{"formula": "near-surface H out-diffusion in Ru(10-10)", "case": "adsorbed H at 10.1 nm⁻² (7/cell), least-bound atom only, rest left on the surface, outward from its best site 2.15–4.3 Å into the slab to its best site in the top 2.15 Å, tunnelling omitted", "xc": "BEEF-vdW + harmonic transition-state theory on rescaled rev-vdW-DF2 geometries and vibrations", "remark": "not checked against measurements; the saddle leads to a state with another adatom moved", "log10 of the rate constant in s⁻¹ (200 °C)": 4.7, "log10 of the rate constant in s⁻¹ (300 °C)": 6.2, "log10 of the rate constant in s⁻¹ (400 °C)": 7.2}